r2SCAN meta-GGA gives glassy Si0.62B0.38O1.102N0.472 (remark: a learned potential made the glass) an ε(0) of 4.585.
r²SCAN+rVV10 gives glassy Sb53Te22Se7S18 (remark: a learned potential made the glass) a mass density (ρ) of 5.47 g/cm³.
r2SCAN meta-GGA gives glassy (Al2O3)0.515(MgO)0.348(SiO2)0.136 (remark: a learned potential made the glass) an ε(0) of 8.161.
r²SCAN+rVV10 gives glassy (ZnO)0.76(HfO2)0.24 (remark: a learned potential made the glass) a Cahill-Pohl minimum thermal conductivity at 300 K of 0.88 W/(m K), a high-temperature amorphous limit of thermal conductivity (Cahill–Pohl) of 0.97 W/(m K), a vL of 4.75 km/s and a transverse sound velocity vt of 2.32 km/s.
r²SCAN+rVV10 predicts that amorphous As18Ge16P7Se59 (remark: a learned potential made the glass) has a harmonic vibrational heat capacity per unit mass at 100 K of 0.221 kJ/(kg K), a harmonic vibrational heat capacity per unit mass at 150 K of 0.269 kJ/(kg K), a harmonic vibrational heat capacity per unit mass at 200 K of 0.294 kJ/(kg K), a harmonic vibrational heat capacity per unit mass at 250 K of 0.308 kJ/(kg K), a harmonic vibrational heat capacity per unit mass at 300 K of 0.317 kJ/(kg K) and a harmonic vibrational heat capacity per unit mass at 400 K of 0.325 kJ/(kg K).
r²SCAN+rVV10 gives glassy (Al2O3)0.372(SiO2)0.54(P2O5)0.088 (remark: a learned potential made the glass) a harmonic vibrational heat capacity per unit mass at 100 K of 0.257 kJ/(kg K), a harmonic vibrational heat capacity per unit mass at 150 K of 0.415 kJ/(kg K), a harmonic vibrational heat capacity per unit mass at 200 K of 0.550 kJ/(kg K), a harmonic vibrational heat capacity per unit mass at 250 K of 0.663 kJ/(kg K), a harmonic vibrational heat capacity per unit mass at 300 K of 0.756 kJ/(kg K) and a harmonic vibrational heat capacity per unit mass at 400 K of 0.894 kJ/(kg K).
r²SCAN+rVV10 predicts that amorphous Si54Zr18Ca15B13 oxide (remark: a learned potential made the glass) has a mass density (ρ) of 2.873 g/cm³, a Young's modulus of 69.108 GPa, a mean number of nearest neighbours around a cation of 4.554, a mean bond length of 1.878 Å and a per-atom formation energy of -3.103 eV per atom.
r2SCAN meta-GGA predicts that a nickel interstitial defect in glassy Si40N40O20 (at.%) (EF = E_VBM, μ_Ni = E(fcc Ni) per atom, average over sites) (remark: the same calculation in HSE06 failed its lab check in oxides; a learned potential made the glass) has a defect formation enthalpy in charge state +2 of 0.20 eV, a defect formation enthalpy in charge state +1 of 0.24 eV and a defect formation enthalpy in charge state 0 of 1.97 eV.